First-principles data

With r²SCAN, we obtain for Sn2Si2CGe3 (R3m) a ΔEf of 0.50 eV per atom.
With GGA-PBE, we obtain for PbSn₃S₄ (R3̄m) a ΔEf of -0.44 eV per atom.